Simulation summary

With HSEsol+SOC, we obtain for the (100) surface of YTaGe (P4/nmm) (6.0 Å film) (remark: doubtful: it includes the strain energy of another functional's geometry) a surface energy σ of 2.12 J/m2.